DFT results

HSE06 fit to orders, Monte Carlo predicts that CuVF6 (copper vanadium fluoride) (P-1) (transition: Curie) has a T_C (HSE06, energy mapping) of 17 K.
HSE06 fit to orders, Monte Carlo gives NiMnIn2O6 (P21/c) a T_C (HSE06, energy mapping) of 74 K.
HSE06 fit to orders, Monte Carlo predicts that lithium chromate(V) (Pmn2_1) (transition: Curie) has a T_C (HSE06, energy mapping) of 2 K.
HSE06 fit to orders, Monte Carlo predicts that Pr3CoO6 (Cmc21) (transition: Curie) has a T_C (HSE06, energy mapping) of 11 K.
HSE06 fit to orders, Monte Carlo predicts that Mn2Sc2O7 (Fd-3m) (couplings: orders-hse06, transition: Curie, tesla: 5, scale: 0.5) (remark: with the couplings times 0.5) has a T_C (HSE06, energy mapping) of 24 K.